{"formula": "orthorhombic TiMn2Co6Si3 (titanium manganese cobalt silicide)", "sg": "#71", "xc": "r2SCAN meta-GGA", "magnetic moment [μB per atom]": 1.0}
{"formula": "tetragonal intermetallic Ti4Nb5Re", "sg": "#83", "xc": "r2SCAN meta-GGA", "magnetic moment [μB per atom]": 0.0}
{"formula": "MgZn2BeTe4", "sg": "I-4", "xc": "r2SCAN meta-GGA", "magnetic moment [μB per atom]": 0.0}
{"formula": "rhombohedral TmBN2", "sg": "#166", "xc": "r2SCAN meta-GGA", "remark": "4f moments left out", "magnetic moment [μB per atom]": 0.0}
{"formula": "cubic Sc3AgN (scandium silver nitride)", "sg": "#221", "xc": "r2SCAN meta-GGA", "magnetic moment [μB per atom]": 0.2}
{"formula": "cubic intermetallic PtAg3", "sg": "#221", "xc": "r2SCAN meta-GGA", "magnetic moment [μB per atom]": 0.0}
{"formula": "9R-silicon", "sg": "#166", "xc": "r2SCAN meta-GGA", "magnetic moment [μB per atom]": 0.0}
{"formula": "monoclinic CuP2Se", "sg": "#12", "xc": "r2SCAN meta-GGA", "magnetic moment [μB per atom]": 0.0}